First-principles data

cubic Sn(CO3)2 (Pa-3) / r2SCAN / K0: 74 GPa
ScNi4As2 (P42/mnm) / r2SCAN / K0: 169 GPa
monoclinic Co7Al3 (C2/m) / r2SCAN / K0: 178 GPa
monoclinic SrCa5O6 (C2/m) / r2SCAN / K0: 112 GPa
monoclinic Ta2Nb5Mo4 (C2/m) / r2SCAN / K0: 213 GPa
cubic Mg2Sn3O8 (P4332) / r2SCAN / K0: 110 GPa
cubic Ti3NiAl2N (Fd-3m) / r2SCAN / K0: 177 GPa
MgV2O6 (P-1) / r2SCAN / K0: 90 GPa
Bi2Te (P-3m1) / r2SCAN+D4 / K0: 32 GPa
monoclinic Cu2Ta4O11 (C2/c) / r2SCAN / K0: 195 GPa
monoclinic Pa3Au4Zn2 (C2/m) / r2SCAN+rVV10 / K0: 127 GPa
triclinic ordered AgCd0.5Zn1.5GaS4 (P1) / r2SCAN / K0: 70 GPa
Pt3Si (Pnma) / r2SCAN / K0: 221 GPa
monoclinic GeSeS (P21/c) / r2SCAN / K0: 12 GPa
monoclinic SrAlSiN3 (P21) / r2SCAN / K0: 172 GPa
La6BO6N3 (Cmc21) / r2SCAN / K0: 133 GPa
cubic Sc2Ir6B (Fm-3m) / PBEsol / K0: 274 GPa
monoclinic Ca2AlTaO6 (P21/c) / r2SCAN / K0: 192 GPa
orthorhombic Y4BiS2 (Cmcm) / r2SCAN / K0: 78 GPa
monoclinic ScHf2N3 (C2/m) / r2SCAN / K0: 258 GPa
Nd6Zn5 (I4/mmm) / PBEsol / K0: 55 GPa
rhombohedral BaGa2As2O7 (R32) / r2SCAN / K0: 66 GPa
cubic Ti2VW (Fm-3m) / r2SCAN / K0: 164 GPa
orthorhombic La4O4Se3 (Amm2) / r2SCAN / K0: 81 GPa